First-principles data

DFT-HSE06 predicts that Pb<sub>3</sub>Pd<sub>2</sub>RuMg<sub>3</sub> (P-62m, no. 189) (in the unit cell of Mg<sub>3</sub>RuPd<sub>2</sub>Sn<sub>3</sub>) has a computed band gap of 0.00 eV.

evGW0@r2SCAN gives Mo<sub>3</sub>Se<sub>4</sub>Te<sub>2</sub> (P3m1, no. 156) (at 2 GPa) a computed band gap of 1.20 eV.

DFT-HSE06 predicts that RuCo2Ni2Si10 (R3m) (-3.6% biaxial strain in the (0001) plane, other dimensions held) has a computed band gap of 0.00 eV.

DFT-HSE06 predicts that Ta<sub>2</sub>NiO<sub>6</sub> (P-42<sub>1</sub>m, no. 113) has a computed band gap of 4.32 eV.

MS1 gives MgPt<sub>2</sub>Zr (P4<sub>2</sub>/mmc, no. 131) a computed band gap of 0.00 eV.

DFT-HSE06 gives SnGe<sub>2</sub>C<sub>3</sub>Si<sub>2</sub> (P1, no. 1) (under biaxial strain of -2.4% in the (001) plane) a computed band gap of 0.55 eV.

WC predicts that BiSnAg<sub>2</sub>Au (P3m1, no. 156) (in the unit cell of AuIn<sub>2</sub>SnBi) has a computed band gap of 0.00 eV.

DFT-r2SCAN predicts that SnSc<sub>5</sub>ZrMg (Amm2, no. 38) has a computed band gap of 0.00 eV.

DFT-HSE06 gives Bi<sub>2</sub>O<sub>2</sub>Se (I4/mmm, no. 139) (uniaxial strain ε = -0.75% along [100]) a computed band gap of 1.12 eV.

DFT (LDA) gives C<sub>4</sub>H<sub>10</sub>N<sub>4</sub>O<sub>2</sub> (P2<sub>1</sub>/c, no. 14) a computed band gap of 4.22 eV.

DFT-HSE06 predicts that MnFe5Ga4 (P4/mmm) (+1.12% shear strain between [100] and [001]) (remark: doubtful: it relaxed to a cell whose proportions differ from the given one's by over 8%) has a computed band gap of 0.00 eV.

BEEF-vdW predicts that W<sub>4</sub>Zr<sub>5</sub> (I4/mmm, no. 139) (in the unit cell of Nb<sub>5</sub>W<sub>4</sub>) has a computed band gap of 0.00 eV.

DFT-HSE06 gives AlNb<sub>2</sub>Ti (P4<sub>2</sub>/mmc, no. 131) (in the unit cell of TiNb<sub>2</sub>Sn) a computed band gap of 0.00 eV.

r2SCAN+D3(BJ) predicts that C<sub>14</sub>H<sub>9</sub>I (Pnma, no. 62) (at 1.5 GPa) has a computed band gap of 2.62 eV.

DSH gives C<sub>6</sub>H<sub>6</sub>N<sub>2</sub>O<sub>2</sub>Te (P-1, no. 2) (at 1.5 GPa) a computed band gap of 3.90 eV.

HSE06+D3 predicts that Ge<sub>2</sub>H<sub>6</sub>O<sub>2</sub>S (Cmcm, no. 63) has a computed band gap of 4.23 eV.